## tetragonal LaMo2Sn2C in P4/mmm
HSE06 hybrid DFT results
N(E) within ~0.2 eV of EF: 0.399 states/eV per atom
G_VRH: 87.37 GPa
VRH Young's modulus: 219.2 GPa
elastic stiffness c11: 316.8 GPa
elastic stiffness c12: 78.60 GPa
elastic stiffness c13: 85.75 GPa

## monoclinic Ag2AuGaF6 in C2/m
r2SCAN meta-GGA results
V/N: 14 Å^3/atom

## Al3PAs2 in Imm2, -3% biaxial strain in the (001) plane
r2SCAN meta-GGA results
longest P bond length in the first coordination shell: 2.364 Å
strain along the (001) plane normal: 2.800 %

## ZnAlBO4 in I-4, +0.8% biaxial strain in the (001) plane
DFT (PBEsol) results
remark: without LO-TO splitting
highest-frequency Γ mode without LO–TO splitting: 933 1/cm

## rhombohedral Ir4Cu3 in R3
rMS-RPBEl results
remark: doubtful: it includes the strain energy of another functional's geometry
ΔEf: 0.1 eV atom⁻¹

## tetragonal MgCdSi2P4 in I-4, (001) plane strained biaxially by -2.4%
HISS results
lowest optical phonon frequency at Γ (imaginary shown as negative): 96.81 1/cm

## tetragonal InB2As3 in I-4m2
r2SCAN meta-GGA results
ρ: 5.589 g/cm³
nearest-neighbor distance averaged over all atoms: 2.206 Å
a-axis length: 3.614 Å
cell parameter along the c axis: 16.43 Å
mean bond length between the In site and its 4 nearest neighbours: 2.559 Å

## YRuO3 in Pnma, +0.8% biaxial strain in the (010) plane
DFT (PBEsol) results
magnetic moment: 0.2 Bohr magnetons per atom

## monoclinic Ca6SSe5 in C2/m
r²SCAN+D4 results
mean high-frequency relative permittivity: 5.002
directionally averaged long-wavelength refractive index: 2.236

## triclinic Zr2TaNb5O12 in P1
HSE06 hybrid DFT results
theoretical smallest valence-to-conduction band gap at the same k-point: 2.186 eV

## cubic NbMo2 in Fd-3m
r2SCAN meta-GGA results
N(E) within ~0.4 eV of EF: 1.011 states/eV per atom
maximum zone-centre vibrational frequency of the computational cell: 357.3 1/cm

## tetragonal La2ZnO4 in I4/mmm
r2SCAN meta-GGA results
remark: without LO-TO splitting
highest-frequency Γ mode without LO–TO splitting: 488 1/cm

## monoclinic Cu4AlGaS6 in Cm, (001) plane strained biaxially by +2.4%
DFT (PBEsol) results
N(E) within ~0.4 eV of EF: 0.509 states/eV per atom
strain-induced change in total energy: 9.792 meV atom⁻¹
average in-plane stress (tensile positive): 3.656 GPa

## triclinic MoN2F4 in P-1, pressure: 2 GPa
PBEsol+SOC results
maximum atom-resolved spin moment: 1.701 μ_B
largest single-atom μ_orb (magnitude): 0.167 μ_B

## trigonal Sn3PtS6Se2 in P3m1, under uniaxial strain of +2.4% in the [11-20] direction
rVV10 results
V/N: 24 Å^3/atom

## tetragonal TiGeAs in P4/nmm
MACE-MPA-0 (machine-learned potential) results
remark: without LO-TO splitting
highest-frequency Γ mode without LO–TO splitting: 294 1/cm